Task: estimate the r²SCAN+rVV10 result for melt-quenched amorphous B29.4Ca13.2O57.4 (remark: a learned potential made the glass).
Answer: density 2.568 g/cm3, E 61.2 GPa, avg. CN of cations 4.31, bond length (mean) 1.890 angstrom and formation energy per atom -2.84 eV per atom

Q: What does r²SCAN+rVV10 give for amorphous Sn69Si23In8 oxide (remark: a learned potential made the glass)?
A: The density is 5.479 g/cm3, the E is 91.7 GPa, the avg. CN of cations is 5.33, the bond length (mean) is 1.991 angstrom and the formation energy per atom is -1.98 eV per atom.

Task: estimate the r²SCAN+rVV10 result for melt-quenched amorphous Si30.6Mg10.7O32.3N26.4 (remark: a learned potential made the glass).
Answer: density 2.854 g/cm3, E 160 GPa, avg. CN of cations 4.21, bond length (mean) 1.808 angstrom and formation energy per atom -2.08 eV per atom

Task: estimate the r²SCAN+rVV10 result for melt-quenched amorphous Ti17.6W11.8O70.6 (remark: a learned potential made the glass).
Answer: density 4.723 g/cm3, E 57.3 GPa, avg. CN of cations 5.22, bond length (mean) 1.884 angstrom and formation energy per atom -2.76 eV per atom

Task: estimate the r²SCAN+rVV10 result for melt-quenched amorphous Zn30.9Ga10.9Ge3.6O54.5 (remark: a learned potential made the glass).
Answer: density 5.233 g/cm3, E 90.7 GPa, avg. CN of cations 4.28, bond length (mean) 1.944 angstrom and formation energy per atom -1.69 eV per atom

Q: What does r²SCAN+rVV10 give for amorphous Si60Al40 oxynitride with 28% N (remark: a learned potential made the glass)?
A: The density is 2.775 g/cm3, the E is 137 GPa, the avg. CN of cations is 4.11, the bond length (mean) is 1.730 angstrom and the formation energy per atom is -2.44 eV per atom.

Task: estimate the r²SCAN+rVV10 result for melt-quenched amorphous Al14.8La12.5Hf8Si2.7O62.1 (remark: a learned potential made the glass).
Answer: density 5.743 g/cm3, E 98.9 GPa, avg. CN of cations 5.70, bond length (mean) 2.162 angstrom and formation energy per atom -3.51 eV per atom

Task: estimate the r²SCAN+rVV10 result for melt-quenched amorphous GeAsTeSe (atomic ratio Ge:As:Te:Se = 37:28:5:30) (remark: a learned potential made the glass).
Answer: density 4.846 g/cm3, E 30.8 GPa, mean coordination number ⟨r⟩ 3.03, bond length (mean) 2.473 angstrom and formation energy per atom -0.0272 eV per atom